First-principles data

Hf3ZrN2 in P-3m1, #164, neutral N self-interstitial, 36 atoms per supercell, pure elements as reference / r2SCAN+SOC (remark: doubtful: it includes the strain energy of another functional's geometry) / formation energy E_f -3.57 eV
MgLaNiAl(110) surface in Cmc2_1, #36, 4.0 Å thick film / DFT-PBEsol / E_vac − EF 3.54 eV
Li2HgSiSe4(100) surface in I-42m, #121, 5.7 Å thick film / DFT (LDA) (remark: doubtful: it includes the strain energy of another functional's geometry) / γ_surf 0.65 J m-2
Zr12In2BiSb in Fm-3, #202 / optB88-vdW / density of states within about 0.4 eV of the Fermi energy 1.233 states/eV per atom
Fe2Co2PtNi(10-10) surface in P-3m1, #164, 7.0 Å thick film / DFT-r2SCAN (remark: doubtful: the cells may differ in a second way, such as a distortion that only some of them made, so their differences needn't come from the stated change) / density of states within about 0.2 eV of the Fermi energy 0.745 states/eV per atom / spin polarization around the Fermi energy -64.73 % / highest spin moment of any atom 3.074 Bohr magnetons
PtS2 in R-3m, sheet, 2 layers / rev-vdW-DF2 / electron affinity (EA) 4.94 eV
corundum-type vanadium sesquioxide(11-20) surface in R-3c, #167, 4.8 Å thick film / r2SCAN+D3(BJ)-ATM / E_vac − EF 4.03 eV; vs experimental value: V2O3 (R-3c): work function 4.9 eV (photoemission spectroscopy)
In4Ga2P3Sb3 in P1, #1, neutral In vacancy defect (site 4 of 4), 36-atom supercell / DFT-r2SCAN / average displacement of first-nearest-neighbor atoms away from the defect site -0.539 angstrom / largest atomic shift in the host crystal 0.681 angstrom
calcium zirconate (CaZrO3) in Cmcm, #63, (010) slab, 5.2 Å thick film / DFT-r2SCAN / electron affinity (EA) 1.08 eV
V6Ge2P in P31m, neutral V vacancy (13-fold site), 27-atom cell / DFT-r2SCAN / density of states within about 0.4 eV of the Fermi energy 0.846 states/eV per atom
Cs2AuBr7 in I4/mmm, (100) surface, 4.0 Å film / DFT-HSE06 / VBM depth below vacuum 6.48 eV
Co7Ni5 in Pmm2, #25, neutral Co vacancy defect (site 2 of 5), Co-rich limit, 36-atom supercell / BEEF-vdW (remark: doubtful: it includes the strain energy of another functional's geometry) / formation energy E_f 1.64 eV
KScSe2, (11-20) surface slab, about 14 Å thick, orientation given in the ordered crystal's axes, with silver in place of the outermost potassium / DFT-r2SCAN / VBM depth below vacuum 5.61 eV
Ga2Al4N5As in Cm, #8, substitutional S on the N site (site 2 of 5), 1 out of 10 / DFT-r2SCAN / density of states within about 0.4 eV of the Fermi energy 0.116 states/eV per atom
Ti2NbIn(001) surface in Cmcm, #63, 4.7 Å thick film / HSE12s / calculated E_gap 0.00 eV
SnGe5Se5Te in P3m1, #156, neutral Te vacancy defect, 48 atoms per supercell, pure elements as reference / AM05 (remark: doubtful: it includes the strain energy of another functional's geometry) / formation energy E_f 2.01 eV
TaCu2Zn3(110) surface in P4/mmm, #123, 6.0 Å thick film / HSEsol+SOC / E_vac − EF 4.47 eV
WMo2Ge3Si3 in Cm, Mn substituting for Mo (next to 6 Ge and 4 Si), 1 in 6 / DFT-PBEsol / lattice parameter a 8.587 angstrom / cell parameter along the b axis 3.239 angstrom / unit cell dimension c 9.717 angstrom / average bond length at the dopant site (10 nearest neighbors) 2.617 angstrom / lattice volume change on a per-atom basis -1.063 %
NbW3S6Se2 in Imm2, #44, neutral W vacancy defect (next to 3 S and 3 Se), 24 atoms per supercell, pure elements as reference / DFT-r2SCAN (remark: doubtful: it includes the strain energy of another functional's geometry) / formation energy E_f 5.12 eV
Rb2MnHgCl6 in R-3, #148 / DFT-PBEsol (remark: not the ground state) / enthalpy of formation -1.35 eV atom⁻¹
GaNbO4 in P2/c, (010) surface, 11.1 Å film / r2SCAN+D3(BJ)-ATM / VBM depth below vacuum 7.72 eV
AgAl3(110) surface in P4/nmm, #129, 10.2 Å thick film / mBEEF (remark: doubtful: it includes the strain energy of another functional's geometry) / γ_surf 1.01 J m-2
In3BiSSeTe4 in Cm / OFR2 / density of states within about 0.4 eV of the Fermi energy 0.332 states/eV per atom
Fe3Si in Fm-3m, Au substituting for Fe (next to 8 Fe), 1 in 24 / DFT-r2SCAN / density of states within about 0.4 eV of the Fermi energy 0.738 states/eV per atom / spin polarization around the Fermi energy -45.01 % / total spin moment per cell 51.12 Bohr magnetons / highest spin moment of any atom 2.696 Bohr magnetons